Simulation summary

When Ti24Ta2O53 (C2) is calculated with r2SCAN+U, the ΔHf is -3.26 eV/atom. We ran r2SCAN on Ti17O32 (Imm2) and found that its ΔHf is -3.28 eV/atom. When Ba2HfO4 (I4/mmm) is calculated with r2SCAN+rVV10, the ΔHf is -3.49 eV/atom. When Ho7Pt3 (P6_3mc) is calculated with r2SCAN, the ΔHf is -0.94 eV/atom. We ran r2SCAN+rVV10 on SiB31P32 (R3m) and found that its ΔHf is -0.44 eV/atom. When MoFe17NiAs10 (P2) is calculated with r2SCAN, the ΔHf is -0.03 eV/atom. When Ca2Pd3O8 (R-3m) is calculated with r2SCAN, the ΔHf is -1.44 eV/atom. We ran r2SCAN+rVV10 on double perovskite Sr2CdWO6 (P2_1/c) and found that its ΔHf is -2.69 eV/atom. When inverse perovskite La3InO is calculated with r2SCAN, the ΔHf is -1.59 eV/atom. When CoScO3 (Ibca) is calculated with r2SCAN, the ΔHf is -2.42 eV/atom. When aluminum arsenide (Pbca) is calculated with HSE06, the ΔHf is -0.54 eV/atom. When AlAs (F-43m) is measured, the formation enthalpy is -27.8 kcal/mol, or -0.603 eV/atom (298 K). We ran r2SCAN on Ac2ScAlO6 (R-3) and found that its ΔHf is -3.72 eV/atom. When ScPdAs (F-43m) is calculated with r2SCAN, the ΔHf is -1.15 eV/atom. We ran r2SCAN+rVV10 on zinc metasilicate (Pnma) and found that its ΔHf is -2.45 eV/atom. Measurements on ZnSiO3 (phase not stated) find a formation enthalpy of -1262 kJ/mol. We ran HSE06 on Na2MgSiO4 (Pc) and found that its ΔHf is -2.54 eV/atom. When Ba2LuGa3O8 (P4/mmm) is calculated with r2SCAN+rVV10, the ΔHf is -2.72 eV/atom.